DFT results

Compound & Space group & Case & Method & E$_{surf}$ [J/m²] \\
\hline
Sc$_{6}$O(2$\bar{1}$$\bar{1}$1) & P$\bar{3}$1m & terminated by 3 Sc, with O beneath & r2SCAN meta-GGA & 1.22 \\
Ba$_{7}$Ge$_{6}$(121) & Pnma & terminated by half a plane of Ba$_{4}$Ge$_{4}$, with Ba$_{3}$Ge beneath & r2SCAN meta-GGA & 0.62 \\
Ga$_{3}$CuAs$_{2}$Te$_{2}$(114) & P$\bar{4}$m2 & Ga3CuAs2Te2-terminated, with Ga3CuAs2Te2 beneath & r2SCAN+rVV10 & 0.65 \\
BaB$_{6}$(110) & Pm$\bar{3}$m & terminated by half a plane of BaB$_{2}$, with 2 B beneath & r2SCAN meta-GGA & 2.27 \\
La3Pd2ZnIn3 & P-62m & (10-10) surface, ending in La over Pd & r2SCAN meta-GGA & 1.13 \\
Ni$_{4}$LaSi(010) & Cmmm & terminated by half a plane of LaSi, with Ni beneath & r2SCAN meta-GGA & 1.74 \\
CaSr$_{2}$SbN(001) & P4/mmm & terminated by half a plane of Sr$_{2}$N, with CaSb beneath & r2SCAN+rVV10 & 1.06 \\
La$_{6}$AsTe$_{3}$S$_{2}$(010) & C2/m & La$_{2}$TeS-terminated, with La$_{2}$AsTe beneath & r2SCAN+rVV10 & 1.03 \\
fergusonite NbNdO$_{4}$(110) & - & NdO-terminated, with O beneath & r2SCAN meta-GGA & 1.22 \\
Sc$_{2}$S(100) & P4/nmm & Sc$_{2}$S-terminated, with Sc$_{2}$S beneath & r2SCAN meta-GGA & 1.24 \\
Ta$_{2}$La$_{3}$N$_{6}$(103) & I4/mmm & La-terminated, with 2 N beneath & r2SCAN meta-GGA & 1.49 \\
Sb$_{2}$Se$_{3}$(10$\bar{1}$) & P2$_{1}$/m & Se-terminated, with SbSe$_{2}$ beneath & r2SCAN+rVV10 & 0.19 \\